| formula | space group | system | functional | computed band-gap energy [eV] |
|---|---|---|---|---|
| monoclinic Ni₇PdSi₈ | Cm | (001) in-plane biaxial strain of -1% | PBEsol | 0.00 |
| tetragonal HfO₄Sn | I4₁/a | - | PBEsol | 3.05 |